Simulation summary

AM05 run on Y3InIr4O14 [R-3m] (remark: doubtful: it includes the strain energy of another functional's geometry) finished: formation energy referenced to the Fd-3m phases of Y2Ir2O7 and In2Ir2O7 = -2.523 meV atom⁻¹
DFT (PBEsol) run on chalcopyrite cadmium tin diarsenide [I-42d], point defect Pb_Sn, on 1 of 8 sublattice sites finished: energy of substitution = 0.63 eV
DFT (PBEsol) run on Au2AgZn [P4/mmm], (110) slab, film thickness 8.5 Å finished: surface energy per unit area = 1.08 J/m²
r²SCAN+SOC run on MoIrSi [Pnma], point defect As_Si, on 1 of 8 sublattice sites finished: energy of substitution = 1.28 eV